r2SCAN+rVV10 predicts that the etch step *Zr + *OH + HBr(g) → *Zr-Br + H2O(g) (HBr turning OH into H2O) on hydroxylated monoclinic ZrO2(-111), with 4.5 bridging OH per nm² (1.33 nm² cell) has a Zr-Br distance in the product between the atoms that were meant to bond of 3.36 Å.